Simulation summary

Calculations on a shorted capacitor of wurtzite Al0.67Sc0.33N (0001) between W(110) electrodes (8 cation planes thick, ordered alloy with zigzag chains of the rarer cation, bcc W strained to fit the film, abrupt single-domain model, with 1 N added for each outermost cation at its top interface, polarized toward the top interface) with LDA on r2SCAN+rVV10 geometries (remark: not checked against measurements; includes any change in the interface's reconstruction) yield an uncorrected E_form relative to the stoichiometric interface, with the nitrogen chemical potential set by N₂ at 0 K of -2.24 eV per N added.
Calculations on (0001)-oriented wurtzite Al₀.₆₇Sc₀.₃₃N between shorted (110)-oriented molybdenum electrodes (8 cation planes thick, ordered alloy with zigzag chains of the rarer cation, bcc Mo strained to fit the film, abrupt single-domain model, with 1/3 N added for each outermost cation at its top interface, polarized toward the top interface) with r2SCAN+rVV10 (remark: not checked against measurements; includes any change in the interface's reconstruction) yield an uncorrected E_form relative to the stoichiometric interface, with the nitrogen chemical potential set by N₂ at 0 K of -2.19 eV per N added.
Calculations on a shorted capacitor of polar (Pca21) Hf0.5Zr0.5O2 (001) between O-ended IrO2(100) electrodes (8 cation planes thick, ordered alloy, rutile IrO2 strained to fit the film, abrupt single-domain model, polarization counted from cubic fluorite, with 1/2 N added for each outermost cation at its top interface, polarized away from the top interface) with RPBE on r2SCAN+rVV10 geometries (remark: not checked against measurements; an electrode reconstructed; the reference film became distorted at an interface; includes any change in the interface's reconstruction) yield an uncorrected E_form relative to the stoichiometric interface, with the nitrogen chemical potential set by N₂ at 0 K of 2.31 eV per N added.
With PBEsol with a finer k-mesh on r2SCAN+rVV10 geometries, we obtain for (0001)-oriented wurtzite AlN between shorted (111)-oriented platinum electrodes (8 cation planes thick, fcc Pt strained to fit the film, abrupt single-domain model, with 2/3 N added for each outermost cation at its top interface, polarized away from the top interface) (remark: not checked against measurements; an electrode reconstructed; an electrode reconstructed in the reference capacitor; includes any change in the interface's reconstruction) an uncorrected E_form relative to the stoichiometric interface, with the nitrogen chemical potential set by N₂ at 0 K of 1.68 eV per N added.